Simulation summary

crystal; space group; case; theory; remark; result
free-standing HfO2 slab (parent phase: tetragonal P42/nmc, orientation: (101), cation layers: 6); -; indexed on a 3.6 × 3.6 × 5.2 Å cell, with 2 H2O taken up on each face, doped with 2 Y for Hf and 1 O vacancy per 45 Å² cell, dopants in the second cation layer at the face with the lower vacuum level before doping; r2SCAN on r2SCAN+rVV10 geometries; "the same calculation in r2SCAN+rVV10 missed its lab check; the doped film is only metastable with the dopants in the middle"; E_seg(Y) relative to the slab's central layers (negative means segregation is preferred) 0.002 eV per Y
Sc diffusion along the coincidence interface of Ru(0001) with Ti-terminated TiN(111); -; coincidence-site match of 16:13 surface cells, θ = 13.9°, TiN strain 0.3%, 0.3%; r2SCAN; "this method missed its lab check; an idealized interface"; "migration energy of the Sc–vacancy pair on Ru sites along [2-1-10] 2.60 eV; migration energy of the Sc–vacancy pair on Ru sites along [01-10] 2.60 eV"
4H-SiC; -; Mg dopant on a Si site adjacent to a Cl dopant on a C site, 4H polytype, charge 0, spin 1/2, on the hexagonal site of C and the quasi-cubic site of Si, about C1 symmetry, nucleus: Si with 3 C at 1.83 Å, 1 Cl at 2.47 Å and 3 Si at 2.61 to 2.64 Å, with the most spin; PBEsol on HSE06 geometries; -; site spin magnetisation (Voronoi-cell integration) 0.265 electrons
cubic ScAl; Pm-3m, #221; Ni diffusion via vacancies, replacing scandium, with a scandium-site vacancy as its partner; PBEsol on r2SCAN geometries; "not checked against measurements; the whole cell distorts, so it may depend on the cell's size; an upper bound; activation energies built on it missed their lab check"; "Em (3D) 1.80 eV; highest saddle-point energy for solute jumps, relative to the most stable solute–vacancy pair 1.49 eV"
a-InGaZnO (In:Ga:Zn = 1:4:1); -; "Zn atom (bonded to 3 O and 1 H; to 5 O without the defect; 1.67 Å from the defect) at an O vacancy holding one H (charge -1; as H on metal; the missing O was bonded to 1 In, 2 Ga and 1 Zn; nearest metals Ga at 1.7 Å, Zn at 2.1 Å, In at 2.3 Å, Ga at 2.6 Å and Ga at 3.4 Å)"; r2SCAN; "not checked against measurements; a learned potential made the glass; metals trap two of the electrons, and in HSE06 such forms are almost never as stable as charge +1; includes a lasting rearrangement of the glass; without the cell's charged background, about 0.2 eV higher per unit of positive charge; with the core hole its sign may differ"; "Zn 1s XPS binding energy shift (initial-state approximation) referenced to the mean of all Zn sites in the defect-free film 0.45 eV; Zn 1s binding energy shift in the initial-state approximation, relative to the same atom without the defect 0.78 eV"
N on Si's site near the interface of pseudomorphic Si0.75Ge0.25 on Si(001); -; in the Si0.75Ge0.25, 3.1 Å away from interface 1; HISS; "one site in one model; shallow levels aren't counted"; "most stable defect charge state with the Fermi energy at the valence-band maximum of Si0.75Ge0.25 1 e; stable defect charge state at EF = EC of Si0.75Ge0.25 -1 e"
amorphous In-Ga-Zn oxide (In:Ga:Zn = 3:1:2); -; "Zn atom (neighbours O at 1.91, 1.92, 2.00 and 2.03 Å; nearest metal Ga at 2.77 Å; 3.78 Å from the defect) at interstitial H (charge +1; as a hydroxyl; nearest metals Ga at 2.3 Å, In at 2.7 Å, In at 2.7 Å, In at 2.9 Å and In at 2.9 Å)"; r2SCAN; "such values missed their lab check; a learned potential made the glass; includes a lasting rearrangement of the glass; the sign means little, as η is near 1"; "⁶⁷Zn quadrupole coupling constant (C_Q) -22.5 MHz; electric-field-gradient (EFG) asymmetry η 0.98"
alpha-quartz SiO2; -; Na interstitial adjacent to an Al dopant on a Si site, global-minimum configuration found for each charge state; r2SCAN; not checked against measurements; "algebraically smallest eigenvalue of Pij, the elastic dipole tensor, in the 0 charge state (positive if the crystal expands) 3.0 eV; middle principal value of the elastic dipole tensor Pij at q = 0 (positive = expands the crystal) 4.8 eV; largest principal value of the elastic dipole tensor in charge state 0 (positive for lattice expansion) 9.5 eV"
cubic Mg3CdTe4; P-43m, #215; B dopant on a Cd site, chemically ordered alloy; HSE06; -; "nearest-neighbour distance dNN of B (neighbour: Te), charge +1 2.34 Å; distance of the B atom from the lattice site, charge +1 0.03 Å; nearest-neighbour distance dNN of B (neighbour: Te), charge -1 2.40 Å; distance of the B atom from the lattice site, charge -1 1.66 Å"
h-BN; P63/mmc, #194; Be dopant on a B site adjacent to an Al dopant on a B site, at the measured lattice, charge 0, spin 1/2, about C1 symmetry, nucleus: B with 3 N at 1.41 to 1.44 Å, 1.41 Å from the atom with the most spin; HSE06; in a test radical the isotropic part was over 25% off the all-electron value; "smallest-magnitude ¹¹B A-tensor principal component -17.1 MHz; intermediate-magnitude principal value of A(¹¹B) -26.4 MHz; largest-magnitude principal value of A(¹¹B) -29.0 MHz; core spin-polarisation contribution to the ¹¹B Fermi contact term 2.20 MHz"
PH(NiPr2)⁻ + H dissociation channel of electron attachment to an isolated PH2(NiPr2) molecule; -; -; B2GP-PLYP-D3(BJ)//ωB97X-D3(BJ); not checked against measurements; thermodynamic threshold energy at 0 K 2.39 eV
amorphous InGaZnO4 quenched at 3 K/ps; -; "Zn atom (bonded to 4 O; 3.55 Å from the defect) at an O vacancy (charge 0; the missing O was bonded to 2 In and 1 Ga; nearest metals In at 1.4 Å, In at 2.3 Å, Ga at 2.4 Å, In at 3.1 Å and Zn at 3.2 Å)"; HSE06 on r2SCAN geometries; "such values missed their lab check; a learned potential made the glass"; ⁶⁷Zn quadrupole coupling constant (C_Q) 18.6 MHz
cubic HfN; Fm-3m, #225; Pd in solid solution, Δμi ≤ 0 and vacancy E_f ≥ 0 as the only bounds on the rich limits, no limits from other compounds; r2SCAN; this method missed its lab check; "equilibrium activation energy for diffusion by the Hf vacancy mechanism, relative to its most stable site (Hf-rich limit) 3.93 eV; equilibrium activation energy Q for diffusion via N vacancies in the Hf-rich limit, measured from its lowest-energy site 3.37 eV; equilibrium activation energy Q for diffusion via Hf vacancies in the N-rich limit, measured from its lowest-energy site 3.04 eV; equilibrium activation energy for diffusion by the N vacancy mechanism, relative to its most stable site (N-rich limit) 6.02 eV"
monoclinic HfO2; -; Ag interstitial, charge +2, spin 1/2, about Ci symmetry, nucleus: Hf with 7 O at 2.04 to 2.22 Å, 2.99 Å from the atom with the most spin, mean of 2 alike; r2SCAN on HSE06 geometries; "hardly checked against measurements for such a metal; the isotropic part lacks core polarization"; "A_iso(¹⁷⁷Hf) -6.10 MHz; dipolar ¹⁷⁷Hf hyperfine coupling constant T (A∥ = a_iso + 2T) -0.24 MHz"
M-phase (P21/c) ZrO2 (001) film with 6 layers of metal ions and vacuum on both sides; -; p(2×1), clean surfaces, 2 Nd on Zr sites plus 1 O vacancy per 54 Å², dopants one cation layer below the surface; LDA on r2SCAN+rVV10 geometries; "the same calculation in r2SCAN+rVV10 missed its lab check; includes a lasting rearrangement of the host; the doped film is only metastable with the dopants in the middle; includes a rearrangement of a face with the dopants in the middle"; E_seg (vs. film center, < 0 favorable) -0.522 eV per Nd
triclinic Ge4SeS3; P-1, #2; Ir dopant on a Ge site, ordered alloy, host site 2i (neighbors: 2 × S, 1 × Se, ⟨d⟩ = 2.48 Å); r2SCAN+rVV10 with HSE06 band edges; "spin-orbit coupling matters here, and is left out; less sure for a partly filled d or f shell; a charge may not be stable"; "E(+1/0) - E_VBM 0.61 eV; E_CBM - E(+1/0) 1.01 eV; E(0/-1) - E_VBM 0.75 eV; E_CBM - E(0/-1) 0.87 eV; E(-1/-2) - E_VBM 1.12 eV; E_CBM - E(-1/-2) 0.50 eV"
InP; -; Ru dopant on an In site, total magnetic moment 0 μB for q = +1 and 1 μB for q = 0; HISS; such values missed their lab check; "vertical luminescence energy for conduction-band electron capture, initial defect charge +1 0.63 eV; E_opt (vertical), electron photoionization to the conduction band from charge 0 1.11 eV; vertical emission energy for radiative hole capture at charge state 0 0.62 eV; vertical valence-band-to-defect transition energy, initial charge +1 1.10 eV"
BH3* + F* → BH2* + HF* over Rh(111) at an F precoverage of 11.9 per nm²; -; 1.01 nm² surface supercell; harmonic transition-state theory on RPBE//rev-vdW-DF2; only an estimate, as no saddle converged; "lg(kf/s⁻¹) at 200 °C, site-normalised, unit coverages 10.2; lg(kf/s⁻¹) at 300 °C, site-normalised, unit coverages 10.7; lg(kf/s⁻¹) at 400 °C, site-normalised, unit coverages 11.1"
α-Al2O3; R-3c; C on Al's site next to Ca on Al's site, charge -3, spin 1/2, about C1 symmetry, nucleus: O with 3 Al at 1.75 to 1.83 Å, 2.4 Å from the atom with the most spin; HSE06; -; "¹⁷O HFC principal value Aii (lowest in magnitude) -43.0 MHz; principal component of A(¹⁷O) with the second-largest magnitude -43.1 MHz; ¹⁷O HFC principal value Aii (greatest in magnitude) -73.2 MHz; core contribution to the ¹⁷O Fermi contact term 7.29 MHz"
HfZrO4; Pc, #7; W dopant on a Hf site adjacent to a Mg dopant on a Hf site, polar orthorhombic phase, Hf and Zr in alternate (001) planes, charge -1, spin 1/2, about C1 symmetry, nucleus: O with 1 W at 1.95 Å, 1 Zr at 2.21 Å and 1 Hf at 2.24 Å, 1.95 Å from the atom with the most spin; r2SCAN on HSE06 geometries; -; "¹⁷O quadrupole coupling constant 3.64 MHz; site spin magnetisation (Voronoi-cell integration) 0.061 electrons"
Ge(110), with one H on each top Ge atom, after adsorbing 4.4 H per nm²; -; 1.36 nm² cell; HSE06//r2SCAN+rVV10; "a rebuilt layer, which a real surface needn't reach; r2SCAN+rVV10 missed its lab check on level shifts"; "VBM of the upper half of the slab vs. vacuum -4.66 eV; E_CBM − E_vac for the slab's top half -3.15 eV"
gaseous HfH(NMe2)2; -; name: bis(dimethylamido)hydridohafnium; binary-encounter-Bethe (BEB) theory on G0W0 levels//ωB97X-D3(BJ); not checked against measurements; "electron-impact ionization rate constant (Maxwellian EEDF, Te = 2 eV) 2e-15 m³/s; electron-impact ionization rate constant (Maxwellian EEDF, Te = 3 eV) 9.9e-15 m³/s; electron-impact ionization rate constant (Maxwellian EEDF, Te = 5 eV) 4.5e-14 m³/s; electron-impact ionization rate constant (Maxwellian EEDF, Te = 10 eV) 1.9e-13 m³/s"
baddeleyite (ZrO2); -; N dopant on an O site adjacent to a N dopant on an O site, charge +1, spin 1/2, on the O site with 3 Zr at a mean 2.09 Å and the O site with 3 Zr at a mean 2.09 Å, about C1 symmetry, nucleus: Zr with 6 O at 2.06 to 2.29 Å and 1 N at 2.21 Å, 2.21 Å from the atom with the most spin; DD-PBE0 on HSE06 geometries; -; "e²qQ/h (⁹¹Zr) 20.8 MHz; site spin magnetisation (Voronoi-cell integration) 0.009 electrons"
the gas-phase ligand exchange Sc(Me-amd)Cp2 + BH3 → ScHCp2 + BH2N(C(CH3)(NCH3))(CH3); -; Me-amd: N,N'-dimethylacetamidinate; ωB97M-V//ωB97X-D3(BJ); not checked against measurements; H(TS) − ΣH(isolated starting reactants) at 298 K for step 2 of 2 on the singlet path 40.2 kJ mol⁻¹